First-principles data

Rb₃Ce₃MgSe₈ (R3̄m) by r2SCAN+rVV10 => volume 32.6 Å³ per atom
LaMnN₃ (C2/m) by DFT (r2SCAN) => mean Bader basin volume (La) 20.1 Å³, mean Bader basin volume (Mn) 10.3 Å³, mean Bader basin volume (N) 13.5 Å³
AlCr₂S₄ (Fd3̄m) by DFT (r2SCAN) => log moment slope with log volume 0.57, hydrostatic bulk modulus 90.1 GPa
La8Ga2Sb (C2/m) by DFT (r2SCAN) => states at the Fermi level per eV per atom of its element (La 5d) 0.97, states at the Fermi level per eV per atom of its element (La 4f) 0.13, states at the Fermi level per eV per atom of its element (Ga 4s) 0.035, states at the Fermi level per eV per atom of its element (Ga 4p) 0.31, states at the Fermi level per eV per atom of its element (Sb 5s) 0.037, states at the Fermi level per eV per atom of its element (Sb 5p) 0.16
HfV₂MoO₆ (R3) by r2SCAN+U => elastic constant (C11) 291 GPa, elastic constant (C12) 148 GPa, elastic constant (C13) 148 GPa, elastic constant (C33) 278 GPa, elastic constant (C44) 70.9 GPa, elastic constant (C14) -8.5 GPa
Fe2MnGa (P4/mmm) by DFT (r2SCAN) => field gradient Vzz (Fe) -5.07 ×10²¹ V/m², field gradient's asymmetry (Fe) 0.28, field gradient Vzz (Mn) -5.92 ×10²¹ V/m², field gradient's asymmetry (Mn) 0.00, quadrupole coupling size (Mn) 47.3 MHz, highest NQR line (Mn) 14.2 MHz
Ta₃Ni₄ (I4/mmm) by DFT (r2SCAN) => volume 13.7 Å³ per atom
KIrCl₄ (C2/c) by r2SCAN+rVV10 => mean Bader basin volume (K) 21.7 Å³, mean Bader basin volume (Ir) 14.9 Å³, mean Bader basin volume (Cl) 28.3 Å³
BaCaHgBi₂ (Cmc2₁) by r2SCAN+rVV10 => sunlight absorbed by an opaque piece 55 %, daylight through a 10 nm film 21 %, width of hyperbolic range 0.00 eV, mean interband ε2 from 800 to 2500 nm 4.8
Rb₄NaCuO₂Se (P4/mmm) by r2SCAN+rVV10 => mean Bader basin volume (Rb) 29.5 Å³, mean Bader basin volume (Na) 11.0 Å³, mean Bader basin volume (Cu) 26.2 Å³, mean Bader basin volume (O) 18.2 Å³, mean Bader basin volume (Se) 52.2 Å³
MgCrF4 (C2/c) by hybrid DFT (HSE06) => calculated least direct gap 4.75 eV
Ag₂P₂O₇ (C2/m) by r2SCAN shifted to the HSE06 gap => refractive index at 589 nm (at 26° from a) 1.83, refractive index at 589 nm (at 44° from c) 3.46, refractive index at 589 nm (along b) 4.99